DFT results

When Ba3Ga3N5 (C2/c) is calculated with DFT-PBEsol, the elastic shear modulus is 31 GPa and the elastic modulus (E) is 82 GPa.
We ran DFT-r2SCAN on ZnTi15N16 (Im-3m) and found that its elastic shear modulus is 190 GPa and its elastic modulus (E) is 468 GPa.